* amorphous InGaZnO4 (cooled at 270 K/ps), O atom (bonded to 2 In, 1 Ga and 1 Zn; 3.05 Å from the defect) at interstitial H (charge -1; as H on metal; nearest metals Zn at 1.6 Å, In at 1.9 Å, Zn at 2.9 Å, In at 3.1 Å and Ga at 3.2 Å): HSE06 on r2SCAN geometries (remark: such values missed their lab check; a learned potential made the glass; usually not the lowest form at this charge; the sign means little, as η is near 1) nuclear quadrupole coupling constant C_Q of ¹⁷O 3.24 MHz